Calculated properties

| formula | symmetry | system | theory | remark | result |
|---|---|---|---|---|---|
| Zr2In | P63/mmc | (11-20) surface plane, 10.0 Å slab | r2SCAN | - | mean density of states in a window of roughly ±0.2 eV centred on E_F 1.142 states/eV per atom |
| LaIrGe2Si | I4mm | (100) surface plane, 6.6 Å slab | PBEsol | doubtful | mean density of states in a window of roughly ±0.2 eV centred on E_F 0.430 states/eV per atom |
| InAl5As3Sb3 | P3m1 | - | r2SCAN | - | lattice constant a 4.232 Å; c 20.86 Å |
| Ca2YAg | P4mm | (110) surface plane, 7.7 Å slab | r²SCAN+SOC | doubtful: it includes the strain energy of another functional's geometry | surface energy γ 0.7 J m⁻² |
| Si6CGe5 | C2 | Al at the Si position (site 2 of 3), sublattice concentration 1/24 | HSE06 | - | calculated largest energy gap near the Fermi level 0.550 eV; calculated E_gap (HOMO-LUMO) 0.000 eV |
| Ca2PdCuAl4 | Amm2 | (010) surface, 6.2 Å film | PBEsol | - | calculated energy gap 0.0 eV |
| UCuGa | P63/mmc | (11-20) surface plane, 6.9 Å slab | PBEsol | - | magnetization M 0.9 Bohr magnetons per atom |
| ScIn3Cr2O12 | Amm2 | - | DD-r²SCANH | - | calculated energy gap 3.5 eV |
| ZrFeSb | P63mc | (11-20) surface plane, 8.6 Å slab | r2SCAN | doubtful | surface energy γ 1.3 J m⁻² |
| MgHg2Se3 | Imm2 | (100) surface, 8.6 Å film | HSE06 | - | average nearest-neighbor distance ⟨d_NN⟩ 2.565 Å; film thickness t from the outermost nuclear positions 6.929 Å; smallest interatomic separation 2.522 Å |
| Nb5W2 | I4/mmm | neutral W vacancy, 35-atom cell | r²SCAN+SOC | - | mean density of states in a window of roughly ±0.4 eV centred on E_F 1.041 states/eV per atom |
| Co2AlSi | - | (110)-oriented slab, roughly 8 angstroms thick, using the ordered phase's crystallographic axes, outermost aluminum atoms replaced by indium | HSE06 | - | magnetization M 0.4 Bohr magnetons per atom |
| MnFe3Ni | I4mm | (100) surface, 9.7 Å film | r2SCAN | - | workfunction 3.9 eV |
| VMoSb4 | Cm | Bi at the Sb position (next to 2 Mo, 3 Sb and 1 V), sublattice concentration 1/24 | HSE06 | - | mean density of states in a window of roughly ±0.4 eV centred on E_F 0.317 states/eV per atom |
| Rh2ZnGe | P4/mmm | (110) surface plane, 6.4 Å slab | PBEsol | - | mean density of states in a window of roughly ±0.2 eV centred on E_F 0.504 states/eV per atom |
| Ca2Au3Al4Si2 | Cmmm | (110) surface plane, 12.2 Å slab | LDA | doubtful: it includes the strain energy of another functional's geometry | surface energy γ 1.2 J m⁻² |
| SrCa2Zn3 | P4/mmm | (110) surface plane, 10.4 Å slab | r²SCAN+rVV10 | - | mean density of states in a window of roughly ±0.2 eV centred on E_F 0.845 states/eV per atom |
| Ga7AlAs7Sb | R3m | neutral Ga-site vacancy (site 2 of 7), 48-site supercell | HSE06 | - | calculated E_gap (HOMO-LUMO) 0.000 eV |
| Ti2TaSi4Ge2 | C2 | - | HSE06 | - | mean density of states in a window of roughly ±0.4 eV centred on E_F 0.246 states/eV per atom; energy relative to the composition-weighted average of Ti2TaGe6 and Ti2TaSi6 in their C222 forms 15.01 meV per atom |
| BeAl2SiN4 | I-42m | Zn substituting for Al, 1 in 16 | HSE06 | doubtful: it includes the strain energy of another functional's geometry | substitution energy 5.3 eV |
| HfRuFeGa | F-43m | (110) surface, 8.6 Å film | PBEsol | - | workfunction 4.5 eV |
| Y8AuGe5 | I-4 | - | rev-vdW-DF2 | - | mean density of states in a window of roughly ±0.4 eV centred on E_F 0.575 states/eV per atom |
| AgIn4AlTe8 | P-42m | - | PBEsol | - | modulus of rigidity (Hill average) 13.94 GPa; E_VRH 35.72 GPa; C11 40.29 GPa; C12 22.21 GPa |
| Au2Zn3 | Fdd2 | (100) surface, 9.2 Å film | HSE06 | - | mean density of states in a window of roughly ±0.2 eV centred on E_F 0.265 states/eV per atom |